Computed values

Formula, Symmetry, Method, Result
RhZn₂Al, I4̄m2, DFT-r2SCAN, states at the Fermi level per eV per atom of its element (Rh 4d) 0.54; states at the Fermi level per eV per atom of its element (Zn 3d) 0.013; states at the Fermi level per eV per atom of its element (Al 3p) 0.37
YCdZn, P6̄2m, DFT-r2SCAN, states at the Fermi level per eV per atom of its element (Y 4d) 1.15; states at the Fermi level per eV per atom of its element (Cd 4d) 0.011; states at the Fermi level per eV per atom of its element (Zn 3d) 0.009